crystal; space group; method; result
K4LiNp3O12; I4/mmm; r2SCAN+U; "mean Bader charge (K) 0.87 e; mean Bader charge (Li) 0.94 e; mean Bader charge (Np) 2.86 e; mean Bader charge (O) -1.08 e"
Ca4Bi6O13; Amm2; r2SCAN; "elastic constant (C44) 32.9 GPa; elastic constant (C55) 30.1 GPa; elastic constant (C66) 14.1 GPa"